Simulation summary

monoclinic Al₃NbSc₆ (P2₁/m) by r²SCAN → electron occupation of the 3d subshell per scandium atom 1.9, scandium 3d band centre (filled states only, Fermi level at zero) -1.28 eV, electron occupation of the 4d subshell per niobium atom 4.4, niobium 4d band centre (filled states only, Fermi level at zero) -1.41 eV, electron occupation of the 3p subshell per aluminum atom 2.6, aluminum 3p band centre (filled states only, Fermi level at zero) -2.14 eV
KH2ICl8 (P-1) by r2SCAN+rVV10 → electron occupation of the 3p subshell per potassium atom 6.0, K 3p-band center vs. VBM (occupied states) -11.71 eV, electron occupation of the 1s subshell per hydrogen atom 0.4, H 1s-band center vs. VBM (occupied states) -5.14 eV, electron occupation of the 5p subshell per iodine atom 3.3, electron occupation of the 3p subshell per chlorine atom 5.4